crystal & symmetry & theory & mass density [g/cc] & ΔE vs. competing phases [meV per atom] & E_coh [eV/atom] & total density of states (TDOS) at E_F [per eV per atom] \\
\hline
GdY3Au4 & Im-3m & DFT (r2SCAN) & 10.84 & 39 & 4.66 & 0.55 \\
Gd2PdCd & Fm-3m, cubic & DFT-PBE & 8.96 & 73 & 3.49 & 0.67 \\